Simulation summary

According to LAK on r2SCAN geometries, a Ga atom (bonded to 4 O; 2.61 Å from the defect) at interstitial H (charge -1; as H on metal; nearest metals In at 1.9 Å, In at 2.2 Å, Ga at 2.6 Å, Ga at 2.6 Å and Zn at 2.8 Å) in amorphous-phase InGaZnO4 (remark: such values missed their lab check; a learned potential made the glass; usually not the lowest form at this charge) has a C_Q(⁷¹Ga) of -15.0 MHz.
According to ωB97M-V//PBE0-D3(BJ), the gas-phase reaction Ru(dmae)3 → Ru(dmae)2 + dmae (dmae: 2-dimethylaminoethoxo) (remark: not checked against measurements; a ground state's spin is unsure) has a bond dissociation energy at 298 K (as an enthalpy) of 272.0 kJ/mol, a Gibbs free energy of reaction at 298 K and 1 bar of 198 kJ/mol, a Gibbs free energy of reaction at 500 K and 1 bar of 149 kJ/mol and a Gibbs free energy of reaction at 700 K and 1 bar of 100 kJ/mol.